Computed values

## amorphous In-Zn oxide (In:Zn = 1:1), metal with a share of the trapped electrons at an O vacancy (charge 0)
DFT-r2SCAN results
remark: such values missed their lab check, which had only other elements; a learned potential made the glass; some sites may ionize in a larger cell; some sites aren't minima in HSE06; some sites include a lasting rearrangement of the glass
26-site mean of the magnitude of C_Q = eQV_zz/h for In-115 where the atom in question is In: 227 MHz
lowest absolute value of C_Q(¹¹⁵In) across 26 sites occupied by indium: 83 MHz
¹¹⁵In nuclear quadrupole coupling constant C_Q (absolute value, maximum over 26 indium sites): 412 MHz
¹¹⁵In C_Q magnitude std. dev. (1σ, 26 In sites): 83 MHz
mean abs(C_Q) of ¹¹⁵In bonded to 3 O (10 sites): 256 MHz
mean abs(C_Q) of ¹¹⁵In bonded to 4 O (10 sites): 229 MHz